Simulation summary

[DFT (r2SCAN)] CdNbTi2C2 (space group P6_3/mmc), plane: (0 0 1), along: 1 0 0: peak shear stress of the perfect crystal on (001) along the a axis = 3.7 GPa, shear strain γ at the maximum of the stress–strain curve = 8 %
[DFT (r2SCAN)] MnSc2B2 (space group P4/mbm), plane: (0 0 1), along: 1 0 0: peak shear stress of the perfect crystal on (001) along the a axis = 19.5 GPa, shear strain γ at the maximum of the stress–strain curve = 20 %
[DFT (r2SCAN)] Be5WTa3B3 (space group P-6m2), plane: (0 0 1), along: 1 0 0: peak shear stress of the perfect crystal on (001) along the a axis = 46.7 GPa, shear strain γ at the maximum of the stress–strain curve = 30 %
[DFT (r2SCAN)] Be3SrO4 (space group P-62c), plane: (0 0 1), along: 1 0 0: peak shear stress of the perfect crystal on (001) along the a axis = 15.9 GPa, shear strain γ at the maximum of the stress–strain curve = 38 %
[DFT (r2SCAN)] Hf2ScB2 (space group P4/mbm), plane: (0 0 1), along: 1 0 0: peak shear stress of the perfect crystal on (001) along the a axis = 17.6 GPa, shear strain γ at the maximum of the stress–strain curve = 20 %
[DFT (r2SCAN)] Os4NiTaSc2B2 (space group P4/mbm), plane: (0 0 1), along: 1 0 0: peak shear stress of the perfect crystal on (001) along the a axis = 27.8 GPa, shear strain γ at the maximum of the stress–strain curve = 28 %
[DFT (r2SCAN)] Be2Nb3TiB6 (space group P6/mmm), plane: (0 0 1), along: 1 0 0: peak shear stress of the perfect crystal on (001) along the a axis = 43.8 GPa, shear strain γ at the maximum of the stress–strain curve = 30 %
[DFT (r2SCAN)] WVB2 (space group I4_1md), plane: (0 0 1), along: 1 0 0: peak shear stress of the perfect crystal on (001) along the a axis = 37.6 GPa, shear strain γ at the maximum of the stress–strain curve = 20 %